r²SCAN+U+rVV10 gives CuAl(SO4)2Cl·14H2O (P-1, triclinic) a magnetization of 0.023 T.
r2SCAN predicts that NiRhCu4 (P4/mmm) has a magnetization of 0.13 T and a spin polarisation at the Fermi level of -22 %.
r2SCAN gives NbTi4N2 (R-3m, rhombohedral) a magnetization of 0.12 T and a spin polarisation at the Fermi level of -9 %.
r²SCAN+U gives PuK2Rb3O6 (C2/m, monoclinic) a magnetization of 0.051 T.